First-principles data

Within LAK on r2SCAN geometries, an O vacancy holding one H (charge 0; as H on metal; the missing O was bonded to 2 In and 1 Zn; nearest metals Zn at 1.9 Å, In at 1.9 Å, In at 2.9 Å, In at 2.9 Å and Ga at 3.2 Å) in amorphous indium gallium zinc oxide with an atomic ratio of In:Ga:Zn = 4:2:3 (remark: not checked against measurements; a learned potential made the glass; this form is never the stable one in HSE06) is found to have a standard deviation of the complete electron paramagnetic resonance line shape from hyperfine coupling to indium, gallium and hydrogen nuclei of 292.1 mT, an rms EPR linewidth ΔB_rms (whole pattern, In, Ga and H hyperfine structure, top-contributing nucleus left out) of 11.1 mT and a spin delocalization (participation ratio, fraction of the ~170-atom cell) of 0.048.

An O vacancy with one H 2.8 Å away (charge 0; as H on metal; the missing O was bonded to 2 In, 1 Ga and 1 Zn; the metals nearest to the vacant site are In at 1.2 Å, Zn at 1.9 Å, Ga at 2.5 Å, In at 3.2 Å and Zn at 3.4 Å) in amorphous indium gallium zinc oxide with an atomic ratio of In:Ga:Zn = 1:3:6 was studied in r²SCAN (remark: not checked against measurements; a learned potential made the glass; it may ionize in a larger cell; this form is never the stable one in HSE06), where its standard deviation of the complete electron paramagnetic resonance line shape from hyperfine coupling to indium, gallium and hydrogen nuclei equals 425.0 mT, its rms EPR linewidth ΔB_rms (whole pattern, In, Ga and H hyperfine structure, top-contributing nucleus left out) equals 19.5 mT and its spin delocalization (participation ratio, fraction of the ~150-atom cell) equals 0.059.

An O vacancy with one H 2.7 Å away (charge 0; as H on metal; the missing O was bonded to 1 In and 3 Zn; the metals nearest to the vacant site are Zn at 1.8 Å, Zn at 1.9 Å, Zn at 1.9 Å, In at 2.6 Å and In at 2.9 Å) in amorphous In-Zn oxide (In:Zn = 1:2) was studied in HSE06 on r2SCAN geometries (remark: not checked against measurements; a learned potential made the glass; it may ionize in a larger cell; this form is never the stable one in HSE06), where its standard deviation of the complete electron paramagnetic resonance line shape from hyperfine coupling to indium, gallium and hydrogen nuclei equals 17.4 mT, its rms EPR linewidth ΔB_rms (whole pattern, In, Ga and H hyperfine structure, top-contributing nucleus left out) equals 13.7 mT and its spin delocalization (participation ratio, fraction of the ~160-atom cell) equals 0.064.

An O vacancy with one H 3.4 Å away (charge 0; as H on metal; the missing O was bonded to 2 Ga and 1 Zn; the metals nearest to the vacant site are Ga at 1.3 Å, Ga at 2.0 Å, Zn at 2.6 Å, Zn at 3.1 Å and Zn at 3.4 Å) in amorphous indium gallium zinc oxide with an atomic ratio of In:Ga:Zn = 1:1:2 was studied in HSE06 on r2SCAN geometries (remark: not checked against measurements; a learned potential made the glass; this form is never the stable one in HSE06), where its standard deviation of the complete electron paramagnetic resonance line shape from hyperfine coupling to indium, gallium and hydrogen nuclei equals 47.5 mT, its rms EPR linewidth ΔB_rms (whole pattern, In, Ga and H hyperfine structure, top-contributing nucleus left out) equals 19.4 mT and its spin delocalization (participation ratio, fraction of the ~160-atom cell) equals 0.046.

An O vacancy holding one H (charge 0; as H on metal; the missing O was bonded to 3 Ga; nearest metals Ga at 2.2 Å, Ga at 2.3 Å, Ga at 2.4 Å, Ga at 2.7 Å and Zn at 3.0 Å) in a-Ga-Zn-O (cation ratio Ga:Zn = 2:1) was studied in r²SCAN (remark: not checked against measurements; a learned potential made the glass; this form is never the stable one in HSE06), where its standard deviation of the complete electron paramagnetic resonance line shape from hyperfine coupling to indium, gallium and hydrogen nuclei equals 116.5 mT, its rms EPR linewidth ΔB_rms (whole pattern, In, Ga and H hyperfine structure, top-contributing nucleus left out) equals 1.6 mT and its spin delocalization (participation ratio, fraction of the ~170-atom cell) equals 0.030.

An O vacancy (charge +1; the missing O was bonded to 2 Ga and 1 Zn; nearest metals Zn at 1.4 Å, Ga at 2.1 Å, Ga at 2.5 Å, Ga at 2.7 Å and Ga at 3.3 Å) in a-Ga-Zn-O (cation ratio Ga:Zn = 1:2) was studied in LAK on r2SCAN geometries (remark: not checked against measurements; a learned potential made the glass; this form is never the stable one in HSE06), where its standard deviation of the complete electron paramagnetic resonance line shape from hyperfine coupling to indium, gallium and hydrogen nuclei equals 78.3 mT, its rms EPR linewidth ΔB_rms (whole pattern, In, Ga and H hyperfine structure, top-contributing nucleus left out) equals 1.7 mT and its spin delocalization (participation ratio, fraction of the ~160-atom cell) equals 0.043.

Within HSE06 on r2SCAN geometries, an O vacancy holding one H (charge 0; as H on metal; the missing O was bonded to 1 In and 2 Ga; nearest metals Ga at 1.7 Å, Ga at 1.9 Å, Ga at 3.0 Å, Ga at 3.2 Å and In at 3.3 Å) in a-In-Ga-O (cation ratio In:Ga = 1:2) (remark: not checked against measurements; a learned potential made the glass; it may ionize in a larger cell; this form is never the stable one in HSE06) is found to have a standard deviation of the complete electron paramagnetic resonance line shape from hyperfine coupling to indium, gallium and hydrogen nuclei of 309.0 mT, an rms EPR linewidth ΔB_rms (whole pattern, In, Ga and H hyperfine structure, top-contributing nucleus left out) of 48.3 mT and a spin delocalization (participation ratio, fraction of the ~180-atom cell) of 0.046.

Within LAK on r2SCAN geometries, an O vacancy holding one H (charge 0; as H on metal; the missing O was bonded to 3 Ga; nearest metals Ga at 1.6 Å, Ga at 1.7 Å, Ga at 2.3 Å, Ga at 3.3 Å and Ga at 3.4 Å) in a-Ga-Zn-O (cation ratio Ga:Zn = 5:1) (remark: not checked against measurements; a learned potential made the glass; this form is never the stable one in HSE06) is found to have a standard deviation of the complete electron paramagnetic resonance line shape from hyperfine coupling to indium, gallium and hydrogen nuclei of 106.9 mT, an rms EPR linewidth ΔB_rms (whole pattern, In, Ga and H hyperfine structure, top-contributing nucleus left out) of 11.5 mT and a spin delocalization (participation ratio, fraction of the ~170-atom cell) of 0.036.

Within r²SCAN, an O vacancy with one H 2.7 Å away (charge 0; as H on metal; the missing O was bonded to 2 In and 1 Zn; the metals nearest to the vacant site are In at 1.7 Å, Zn at 2.1 Å, In at 2.2 Å, In at 3.1 Å and Zn at 3.7 Å) in a-In-Zn-O (cation ratio In:Zn = 1:1) (remark: not checked against measurements; a learned potential made the glass; this form is never the stable one in HSE06) is found to have a standard deviation of the complete electron paramagnetic resonance line shape from hyperfine coupling to indium, gallium and hydrogen nuclei of 221.1 mT, an rms EPR linewidth ΔB_rms (whole pattern, In, Ga and H hyperfine structure, top-contributing nucleus left out) of 7.6 mT and a spin delocalization (participation ratio, fraction of the ~160-atom cell) of 0.044.

Within LAK on r2SCAN geometries, an O vacancy with one H 3.3 Å away (charge 0; as H on metal; the missing O was bonded to 2 In, 1 Ga and 1 Zn; the metals nearest to the vacant site are In at 1.9 Å, In at 2.0 Å, In at 2.6 Å, In at 2.8 Å and Ga at 3.4 Å) in amorphous In-Ga-Zn oxide (In:Ga:Zn = 2:3:1) (remark: not checked against measurements; a learned potential made the glass; this form is never the stable one in HSE06) is found to have a standard deviation of the complete electron paramagnetic resonance line shape from hyperfine coupling to indium, gallium and hydrogen nuclei of 211.1 mT, an rms EPR linewidth ΔB_rms (whole pattern, In, Ga and H hyperfine structure, top-contributing nucleus left out) of 79.5 mT and a spin delocalization (participation ratio, fraction of the ~170-atom cell) of 0.053.

An O vacancy holding one H (charge 0; with one electron trapped on metals) in amorphous indium gallium zinc oxide with an atomic ratio of In:Ga:Zn = 1:2:1 was studied in HSE06 on r2SCAN geometries (remark: not checked against measurements; a learned potential made the glass; such forms are almost never the stable ones; some sites may ionize in a larger cell; some sites have a separate and much higher structure than the next lower charge's), where its mean overall electron spin resonance rms line width due to In, Ga and H hyperfine structure across 21 sites equals 324.6 mT, its σ of the entire EPR pattern (In, Ga and H hfs), min of 21 sites equals 59.9 mT, its standard deviation σ of the entire electron paramagnetic resonance spectrum due to indium, gallium and hydrogen hyperfine splittings, largest of 21 sites equals 861.8 mT and its site-to-site variability (1σ) of the overall EPR envelope width, taken as a standard deviation, from In, Ga and H hyperfine structure (21 sites) equals 244.3 mT.

An O vacancy with one H 2.5 Å away (charge 0; as H on metal; the missing O was bonded to 1 Ga and 2 Zn; the metals nearest to the vacant site are Ga at 1.7 Å, Zn at 1.8 Å, Zn at 2.2 Å, Ga at 3.5 Å and Zn at 3.6 Å) in amorphous InGaZnO4 of low density (5.24 g/cm³) was studied in HSE06 on r2SCAN geometries (remark: not checked against measurements; a learned potential made the glass; this form is never the stable one in HSE06), where its standard deviation of the complete electron paramagnetic resonance line shape from hyperfine coupling to indium, gallium and hydrogen nuclei equals 43.1 mT, its rms EPR linewidth ΔB_rms (whole pattern, In, Ga and H hyperfine structure, top-contributing nucleus left out) equals 5.2 mT and its spin delocalization (participation ratio, fraction of the ~170-atom cell) equals 0.041.

An O vacancy with one H 2.2 Å away (charge 0; as H on metal; the missing O was bonded to 3 Ga; the metals nearest to the vacant site are Ga at 1.6 Å, Ga at 1.7 Å, Ga at 2.4 Å, Ga at 3.7 Å and Ga at 3.7 Å) in amorphous indium gallium zinc oxide with an atomic ratio of In:Ga:Zn = 1:4:1 was studied in HSE06 on r2SCAN geometries (remark: not checked against measurements; a learned potential made the glass; this form is never the stable one in HSE06), where its standard deviation of the complete electron paramagnetic resonance line shape from hyperfine coupling to indium, gallium and hydrogen nuclei equals 67.6 mT, its rms EPR linewidth ΔB_rms (whole pattern, In, Ga and H hyperfine structure, top-contributing nucleus left out) equals 13.3 mT and its spin delocalization (participation ratio, fraction of the ~170-atom cell) equals 0.029.

Within HSE06 on r2SCAN geometries, an O vacancy with one H 3.2 Å away (charge 0; as H on metal; the missing O was bonded to 1 In and 2 Ga; the metals nearest to the vacant site are In at 1.6 Å, Ga at 2.0 Å, Ga at 2.7 Å, Ga at 3.5 Å and In at 3.7 Å) in a-In-Ga-O (cation ratio In:Ga = 1:1) (remark: not checked against measurements; a learned potential made the glass; this form is never the stable one in HSE06) is found to have a standard deviation of the complete electron paramagnetic resonance line shape from hyperfine coupling to indium, gallium and hydrogen nuclei of 518.1 mT, an rms EPR linewidth ΔB_rms (whole pattern, In, Ga and H hyperfine structure, top-contributing nucleus left out) of 9.3 mT and a spin delocalization (participation ratio, fraction of the ~180-atom cell) of 0.025.